Simulation summary

W₆SnPb (Pm3̄), (1,1) superlattice
functional: PBEsol
reflectance at 589 nm: 54.36 %
refractive index at 589 nm: 4.195
refractive index at 193 nm: 1.820
extinction coefficient at 193 nm: 2.220

HfTiCo₂B₆ (Amm2), (1,1) superlattice
functional: r2SCAN
volume: 9 Å³/atom

CsRbBr₂Cl₄ (R3̄m), (2,2) superlattice
functional: r2SCAN
remark: doubtful
hole mass (harmonic mean over directions): 2.215 m_e

MnP-type PdSi
functional: HSE12
calculated band gap: 0.0 eV
expt.: band gap = 0 eV (B31, a metal, no gap)

T-YTaO₄ (I4₁/a)
functional: HSE06
onset of strong absorption (10 per μm): 6.409 eV
reflectance at 589 nm: 11.84 %
refractive index at 589 nm: 2.049
extinction coefficient at 589 nm: 0.000
refractive index at 193 nm: 2.813
extinction coefficient at 193 nm: 0.156

Os₄Ga (I4/m)
functional: LDA
density of states within about 0.4 eV of the Fermi level: 0.974 states/eV per atom

Ca2Pb2AsP (P4mm)
functional: PBEsol
calculated band gap: 0.0 eV

ErPS₄ (I4₁/amd)
functional: HSE06
net moment: 0.5 μB/atom

LiHg₂InSe₂S₂ (C2), (1,1) superlattice
functional: LDA
hole mass (harmonic mean over directions): 0.196 m_e

Mo₄Co₂CuNi (Pmm2), (1,1) superlattice
functional: TM
density of states within about 0.4 eV of the Fermi level: 0.834 states/eV per atom

chalcopyrite CdSiAs₂
functional: HSE06
mean electron mass: 0.08 m_e

CoNi (P4/nmm)
functional: WC
net moment: 1.1 μB/atom
expt.: Co0.5Ni0.5 (alloy, fcc, Fm-3m): saturation moment per atom = 1.173 μB (298 K)

Er₂Ir₃Ga (R3̄m)
functional: PBEsol
density: 15.69 g/cm³
mean distance to the nearest neighbour: 2.692 Å
lattice constant a: 5.457 Å
lattice constant c: 12.07 Å
mean distance from Er to its 16 nearest neighbours: 3.133 Å

MoWB (P4/nbm), 2 + 2 superlattice
functional: HSE06
calculated band gap: 0.0 eV

NaLiTa2O6 (R3), 1 + 1 superlattice
functional: SCAN
volume: 11 Å³/atom

Ag₂AlGaO₄ (R3̄m), (1,1) superlattice
functional: MACE-MPA-0 (machine-learned potential)
volume: 12 Å³/atom

BaCaHg₂Ge₂ (P6̄m2), (2,2) superlattice
functional: r2SCAN
volume: 27 Å³/atom

SnS (P2₁/m)
functional: r2SCAN+rVV10
hole mass (harmonic mean over directions): 0.161 m_e
expt.: SnS (orthorhombic, Pnma): hole mass = 0.95 m_e (density-of-states)

MnRhZn2 (P4/mmm)
functional: PBEsol
density of states within about 0.4 eV of the Fermi level: 0.599 states/eV per atom
spin polarisation near the Fermi level: -46.87 %
largest spin moment on one atom: 3.497 μB
orbital moment of the most magnetic element: 0.017 μB
shear modulus (Hill average): 56.56 GPa
Young's modulus (Hill average): 151.0 GPa

Ca₂PtRhSi₂ (P2₁/m), (2,2) superlattice
functional: r2SCAN
density: 6.066 g/cm³
mean distance to the nearest neighbour: 2.634 Å
lattice constant a: 7.251 Å
lattice constant b: 4.047 Å
lattice constant c: 8.103 Å
β of the conventional cell: 90.03 °

Cr₂Co (Fd3̄m)
functional: TM
density of states within about 0.4 eV of the Fermi level: 1.086 states/eV per atom

BaNiRuGe2 (I-4m2)
functional: TM
density of states within about 0.4 eV of the Fermi level: 0.399 states/eV per atom

TaNb₂In (P2/m), (1,1) superlattice
functional: r2SCAN
density of states within about 0.4 eV of the Fermi level: 0.659 states/eV per atom

Nb₅V₅Cr₂ (Pmmm), (1,1) superlattice
functional: r2SCAN
density: 7.601 g/cm³
mean distance to the nearest neighbour: 2.624 Å
lattice constant a: 3.127 Å
lattice constant b: 4.215 Å
lattice constant c: 13.64 Å
mean distance from V to its 8 nearest neighbours: 2.697 Å